beta-gallium oxide, H interstitial adjacent to an O interstitial, total magnetization (μB): 1 for q = 0, 0 for q = -1, metastable minimum for q = -1
functional: HISS
remark: one charge is never the lowest (negative U); the host also self-traps holes; such values missed their lab check
emission width at 0 K (hole capture at charge -1): 0.54 eV

Si–N bond-breaking reaction between HF and SiF$_3$-NHSiH$_3$ (silicon nitride in the cluster approximation) under aqueous conditions, A-type (associative) path, +1 explicit H2O, 1 M etchant
functional: LC-ωPBE-D3(BJ)/SMD//B3LYP-D4
remark: this method missed its lab check; rough, as its top isn't a saddle; ωB97M-V's Si-N barriers are far below those from measured etch rates
Gibbs energy barrier at 25 °C (largest rise from the reactants or any minimum reached first): 56.0 kJ/mol
log10 of the Eyring rate per bond in s⁻¹ (25 °C, 1 mol/L of etchant): 3.0